Rb2K2ZrPo4 (P2_1/c) was studied in r2SCAN, where its volume equals 47.4 Å³ per atom.
Within r²SCAN+rVV10, SnIr2O7 (P21/c) is found to have a density of 9.33 g/cm³, an energy above competing phases of 62 meV/atom, a cohesive energy of 4.98 eV/atom and a states at Fermi level of 0.26 per eV per atom.
PtAl4Ge5 (P-4m2) was studied in r2SCAN, where its volume equals 20.4 Å³ per atom.
Rh2PdAlSi2 (Pnma) was studied in r2SCAN, where its volume equals 14.4 Å³ per atom.
Within r2SCAN, MnGa2Si3 (P2_1/c) is found to have a calculated band gap of 0.00 eV.
Ti6V9Al (Pm-3m) was studied in r2SCAN, where its calculated band gap equals 0.00 eV.
Within HSE06, InGaV2O6 (Pna2_1) is found to have a calculated least direct gap of 2.53 eV and a density of 5.67 g/cm³.
Al2TeO6 (P42/mnm) was studied in a learned potential, at 300 K with vibrations, on a structure that the potential relaxed and DFT didn't, where its volume at 300 K with vibrations by a learned potential equals 9.56 Å³ per atom.
Ag3B2 (P-3) was studied in r2SCAN, where its energy of formation equals 0.23 eV per atom.
Within PBEsol+DMFT at 600 K with a fixed double counting, Ti4Mn6AlGe (I4mm) is found to have a magnetic ions' share of the states at the poorer edge of the gap by DMFT, taken as 0 if there is no gap or a wide band sets it of 0.00 %.
Within r²SCAN+U, CuMgFeO3 (P3m1) is found to have a density of 4.56 g/cm³ and an energy above competing phases of 81 meV/atom.
Ir2VO7 (P4/nmm) was studied in r²SCAN+rVV10, where its energy of formation equals -1.16 eV per atom.
Within HSE06, ErNi2ScO5 (P2/c) is found to have a volume of 11.2 Å³ per atom.
Within r²SCAN+rVV10, ScZr3N5 (P-1) is found to have a density of 5.50 g/cm³, an energy above competing phases of 27 meV/atom and a cohesive energy of 7.06 eV/atom.
Within r²SCAN+rVV10, Bi2ZnZrO6 (P2_1/c) is found to have an energy of formation of -2.08 eV per atom.
Within r²SCAN+rVV10, RhNb2O7 (P4_2/mnm) (remark: the magnetic order is undecided) is found to have a largest atomic moment of 0.47 μB, a magnetisation of 0.10 T, a size of the spin polarisation at Fermi level of 82 % and a lead of parallel spins over the best other order of 0.0 meV per magnetic atom.
Within r²SCAN+U, BaYNiO4 (Cmcm) is found to have a volume of 13.1 Å³ per atom.
Within r²SCAN+rVV10, TaNb2Se5 (P2_1/c) is found to have an energy of formation of -1.01 eV per atom.
Within r2SCAN, FeInReO6 (P-42_1m) is found to have a volume of 11.4 Å³ per atom.
Fe10V9O30 (P1) was studied in r²SCAN+U, where its largest atomic moment equals 3.88 μB, its magnetisation equals 0.81 T and its lead of parallel spins over the best other order equals -136 meV per magnetic atom.
YNiHfN3 (Cmcm) was studied in r2SCAN, where its net moment equals 0.00 μB per atom.
MgV2Se4 (Pnma) was studied in a learned potential, on a structure that the potential relaxed and DFT didn't, where its volume by a learned potential, on a structure that it relaxed and DFT didn't equals 19.61 Å³ per atom, its formation energy by a learned potential, on a structure that it relaxed and DFT didn't equals -0.923 eV per atom and its energy above rivals by a learned potential, on a structure that it relaxed and DFT didn't equals 136 meV per atom.
Ba8Mn8O21 (C2) was studied in HSE06, where its mean altermagnetic splitting in HSE06 equals 0.036 eV.
Within r²SCAN+U, NaVSO3F4 (P2_1/m) (remark: the magnetic order is undecided) is found to have a net moment of 0.20 μB per atom.
LaTaTcO6 (C2/m) was studied in r2SCAN, where its gain of the lowest order found, collinear or not, over the try's own equals 0.0 meV per magnetic atom, its gain of a non-collinear order with the crystal held equals 0.0 meV per magnetic atom, its gain of a non-collinear order over the lowest collinear one equals 0.0 meV per magnetic atom, its gain of a non-coplanar order over the lowest flat or collinear one equals 0.0 meV per magnetic atom, its lead of the lowest order, collinear or not, over parallel spins equals 61 meV per magnetic atom and its magnetisation with spins free to turn equals 0.00 T.
Within r²SCAN+rVV10, La2SnSb (Cmcm) is found to have a density of 6.42 g/cm³, an energy above competing phases of 14 meV/atom, a cohesive energy of 4.90 eV/atom and a states at Fermi level of 0.50 per eV per atom.
Within r2SCAN, NaZnBi (P4/nmm) is found to have an energy of formation of -0.28 eV per atom.
MgB13H11 (C2/m) was studied in HSE06, where its calculated least direct gap equals 5.35 eV.
LaF (P-3m1) was studied in r2SCAN, where its density equals 5.31 g/cm³, its energy above competing phases equals 240 meV/atom and its cohesive energy equals 5.17 eV/atom.
Mo2Se5 (P1) was studied in r²SCAN+rVV10, where its calculated band gap equals 0.52 eV.
a MgZr2CN2(01-18) slab (R3m) was studied in r2SCAN, where its surface energy equals 1.59 J/m².
Ru2AgGe (Fm-3m) was studied in r2SCAN, where its largest atomic moment equals 0.59 μB, its magnetisation equals 0.26 T, its size of the spin polarisation at Fermi level equals 35 % and its lead of parallel spins over the best other order equals 9 meV per magnetic atom.